First-principles data

With PBEsol, we obtain for a W dopant on a Ti site (W_Ti) in L12 TiPd₃ (on 1 of 8 sublattice sites) a substitution energy E_sub of 3.31 eV.
Calculations on a two-dimensional structure of MnCoO₄ (#12) (1 layer thick) with r2SCAN yield a magnetic moment per atom of 0.67 μB/atom.